C₁₀H₁₀O₂S₂ [No. 15], +1.5% equibiaxial strain in (010) by r2SCAN+D3(BJ) => directionally averaged hole effective mass (harmonic mean) 3.485 mₑ, strain energy 0.410 meV/atom, average of the two in-plane principal stresses (tension taken as positive) 0.413 GPa